{"compound": "monoclinic HfO2", "system": "H_i-Ti_Hf, net spin 0 μB at charge -1 and 1 μB at charge -2, in a metastable form at charge -2", "method": "DD-r2SCAN", "remark": "one charge is never the lowest (negative U); the pair isn't bound at some charges; the host also self-traps holes; such values missed their lab check", "photon energy of vertical emission on hole capture at charge -2, if radiative [eV]": 3.50, "vertical optical transition energy for hole ionization at q = -1 [eV]": 5.99}